Computed values

crystal & space group & case & theory & remark & result \\
\hline
NbVO5 & Cm & - & DFT (PBEsol) & - & volume 13 Å³ per atom \\
ordered Ga0.5Al0.5As0.5Sb0.5(11-20) slab & R3m & t_film = 10.5 Å & SevenNet-0 (machine-learned potential) & - & surface energy 0.4 J/m² \\
orthorhombic NiGe & Pnma & - & DFT (PBEsol) & - & formation energy -0.4 eV per atom \\
MnFe2CoNi2(001) slab & P2/m & t_film = 6.1 Å & DFT-LDA & doubtful & spin polarisation near the Fermi level -31.78 % \\
rhombohedral LaOF(11-20) slab & R-3m & t_film = 6.0 Å & WC & - & electron affinity 0.4 eV \\
IrCu5Al4(010) slab & C2/m & t_film = 4.0 Å & DFT (PBEsol) & - & work function 4.5 eV \\
ZnSnAsSb & R3m & (11-20) surface, 8.5 Å film & DFT (PBEsol) & - & ionization potential 4.7 eV \\
Ga4Al2As5P & P1 & - & r2SCAN meta-GGA & - & mean electron effective mass 0.18 electron masses \\
ordered W0.5Mo0.5S2 & P-6m2 & In_Mo, 1 of 4 replaced & r2SCAN+D3(BJ) & - & substitution energy 5.5 eV \\
PdTeSe(11-20) slab & P3m1 & t_film = 3.9 Å & DFT (PBEsol) & - & mean distance to the nearest neighbour 2.516 Å; distance between the film's outermost nuclei 2.829 Å; shortest distance between two atoms 2.511 Å \\
GaAlO3 & R3c & neutral Ga-on-Al antisite, 40-atom cell, from the pure elements & rSCAN & doubtful: it includes the strain energy of another functional's geometry & formation energy 3.1 eV \\
GaAlNAs & P3m1 & neutral V_Ga (4-fold site), 32-atom supercell & BLYP & - & density of states within about 0.4 eV of the Fermi level 0.143 states/eV per atom \\